DFT results

r²SCAN gives CO$_2$Ti$_3$ [Fddd, orthorhombic] a density of 5.23 g/cm³, an energy above competing phases of 51 meV/atom, a cohesive energy of 6.75 eV/atom and a states at Fermi level of 0.40 per eV per atom.